rhombohedral CsTi$_3$SnBi$_3$ (space group R$\bar{3}$m, #166) by r²SCAN+rVV10, for its lowest face -> surface energy 0.16 J/m², work function 1.42 eV
(211) cubic Lu$_4$Cu$_3$Ag surface (space group Im$\bar{3}$m, #229) by r²SCAN -> surface energy 1.37 J/m²
triclinic LiCa$_2$Mg$_{12}$Ni$_4$AlO$_{20}$ (space group P$\bar{1}$, #2) by r²SCAN+U+rVV10 -> hole mass in the lightest direction 0.99 mₑ, hole mass in the heaviest direction 37.71 mₑ, distance from the holes' edge to the other spin's 0.03 eV, holes' distance to the next band at their edge 0.20 eV
tetragonal K$_2$NiWO$_2$(PO$_4$)$_2$ (space group P4$_1$2$_1$2, #92) by r²SCAN+U (remark: the magnetic order is undecided) -> largest atomic moment 1.73 μB, magnetisation 0.10 T, lead of parallel spins over the best other order 0.0 meV per magnetic atom
Y3Cu5 (space group Pnma) by r²SCAN -> shear modulus 20 GPa, Young's modulus 55 GPa
PbBiMn2AlO8 (space group Cm), (010) surface by r²SCAN+U+rVV10 -> surface energy 1.43 J/m²
monoclinic ordered Sn$_{0.5}$Ge$_{0.5}$Se (space group Pm, #6) by vdW-DF3-opt2 -> barrier to sliding 3.56 meV/Å²
Sr2LaH5O (space group Imm2) by HSE -> energy of formation -1.13 eV per atom
Nd3YAl4O12 (space group R-3c) by HSE -> energy of formation -3.40 eV per atom
(010) orthorhombic Hf$_3$Os$_2$AuHg surface (space group Cmmm, #65), slab: large by r²SCAN -> adsorption energy of H by r2SCAN 0.20 eV
monoclinic ordered Sc$_{0.25}$Al$_{0.75}$N (space group Cm, #8) by r²SCAN+rVV10 -> volume 11.3 Å³ per atom
schafarzikite-type ZnSb$_2$O$_4$ by r²SCAN -> density 5.68 g/cm³, energy above competing phases -8 meV/atom, cohesive energy 4.04 eV/atom
cubic TiReCo$_2$ (space group Fm$\bar{3}$m, #225) by r²SCAN -> density 11.14 g/cm³, energy above competing phases 90 meV/atom, cohesive energy 5.53 eV/atom, states at Fermi level 0.45 per eV per atom
tetragonal Pt$_5$AgSn$_2$ (space group P4/mmm, #123) by r²SCAN -> volume 16.6 Å³ per atom
(102) tetragonal SrZnO$_2$ surface (space group I$\bar{4}$2d, #122) by r²SCAN (remark: perhaps lowered by a distortion) -> surface energy 0.87 J/m²
hexagonal Hf$_{10}$Ga$_3$Sn$_2$C$_6$ (space group P$\bar{6}$m2, #187) by r²SCAN -> mean surface energy of the equilibrium shape 1.24 J/m², share of the equilibrium shape on its main form of face 56 %, flatness of the equilibrium shape 2.29, elongation of the equilibrium shape 1, formation energy of a 5 nm particle -0.654 eV per atom
tetragonal Ca$_3$CdO$_4$ (space group I4/mmm, #139) by DD-r²SCANH with spin-orbit coupling -> excess of the least direct gap over the band gap by DD-r2SCANH 0.85 eV
(010) triclinic LaLuB$_2$O$_6$ surface (space group P$\bar{1}$, #2) by r²SCAN -> surface energy 1.02 J/m²
Si4B2O11 (space group P-1) by r²SCAN+rVV10 -> bulk modulus 40 GPa
hexagonal Y$_3$Hf$_2$N$_5$ (space group P6$_3$/mmc, #194) by r²SCAN -> bulk modulus 203 GPa
monoclinic FeCrO(PO$_4$) (space group C2/c, #15) by r²SCAN+U -> largest atomic moment 3.50 μB, magnetisation 0.00 T, lead of parallel spins over the best other order -16 meV per magnetic atom
tetragonal NaLiMg$_4$Ga$_2$Te$_8$ (space group P$\bar{4}$2m, #111) by r²SCAN+rVV10 -> net moment 0.00 μB per atom
monoclinic Tm$_2$YSiO$_5$N (space group Cc, #9) by r²SCAN -> volume 12.6 Å³ per atom
Y3Ga2 (space group P4/mbm) by r²SCAN -> net moment 0.00 μB per atom